Calculated properties

At the r²SCAN+rVV10 level, Lu2SiO5 [No. 15] shows a heat of formation of -3.50 eV per atom. According to DFT-LDA, CH2As4 [Pm] (remark: doubtful: it includes the strain energy of another functional's geometry) has a heat of formation of 0.35 eV per atom. At the HSE06 hybrid DFT level, Ni2ZrP2 [No. 164] (remark: doubtful: it includes the strain energy of another functional's geometry) shows a heat of formation of -0.98 eV per atom. At the r2SCAN meta-GGA level, Cu2SrGeS2Se2 [No. 5] shows a heat of formation of -0.86 eV per atom. At the vdW-DF-C09 level, MoVSe4 [P-6m2] shows a heat of formation of -0.70 eV per atom. At the DFT (PBEsol) level, MgPb3S3Se [No. 160] shows a heat of formation of -0.74 eV per atom. According to HSE06 hybrid DFT, TiCu2Al2 [I4/mmm] has a heat of formation of -0.16 eV per atom. According to PET-OMat-S (machine-learned potential), GaSc3LaN5 [No. 160] has a heat of formation of -1.35 eV per atom. At the DFT (PBEsol) level, GaBa2Si [No. 38] shows a heat of formation of -0.44 eV per atom. At the DFT (PBEsol) level, Pt3Ag [No. 47] shows a heat of formation of 0.04 eV per atom. At the r²SCAN-L level, HfNi2As2 [No. 164] shows a heat of formation of -0.57 eV per atom. At the PET-OMAD-S (machine-learned potential) level, PdSc2Mg2 [No. 139] shows a heat of formation of -0.38 eV per atom. At the r2SCAN meta-GGA level, RhWV2 [No. 123] shows a heat of formation of -0.22 eV per atom. At the r2SCAN meta-GGA level, Cu3Co6NbTa2 [No. 71] shows a heat of formation of 0.00 eV per atom. At the MS2 level, AlInBAs3 [No. 156] (remark: doubtful: it includes the strain energy of another functional's geometry) shows a heat of formation of -0.03 eV per atom. At the LDA+SOC level, AlCsS2 [No. 40] (remark: doubtful: it includes the strain energy of another functional's geometry) shows a heat of formation of -1.40 eV per atom.